At the vdW-DF2 level, Pt₅NiGe₃ [No. 38] shows a density of states within about 0.2 eV of the Fermi level of 0.281 states/eV per atom.
According to PBEsol, Fe₅RhPt₂ [No. 139] (under biaxial strain of +1% in the (001) plane) has a density of states within about 0.2 eV of the Fermi level of 1.195 states/eV per atom, a spin polarisation near the Fermi level of -23.14 %, a largest spin moment on one atom of 2.744 μB, a magnetocrystalline anisotropy (positive for an easy axis) of 1.084 meV/atom, a magnetocrystalline anisotropy per volume (positive for an easy axis) of 13.59 MJ/m³ and an orbital moment of the most magnetic element of 0.078 μB.